Calculated properties

crystal	space group	case	functional	result	expt.
LuScIn$_{4}$S$_{8}$	C2/m, monoclinic	-1% (010) biaxial strain	r²SCAN+SOC	electronic density of states near the Fermi level (within about 0.4 eV) 0.383 states/eV per atom; total energy per atom referenced to zero strain 1.026 meV per atom; mean in-plane stress σ$_{∥}$ (positive = tensile) -0.727 GPa	-
CaRuZn2	P4/mmm	-	SOGGA11	lowest zone-centre optic mode frequency (negative when imaginary) 113.5 cm⁻¹	-
gamma-TaNO	-	-2.4% (100) biaxial strain	r²SCAN	lowest zone-centre optic mode frequency (negative when imaginary) 76.48 cm⁻¹; mean clamped-ion dielectric constant 6.687; n$_{∞}$ (orientational average) 2.586	-
hafnium silicate	I4$_{1}$/a, tetragonal	using the TiSiO$_{4}$ cell parameters	GGA-PBEsol	ε(0) 14.4	unstrained HfSiO4 (amorphous): static permittivity 11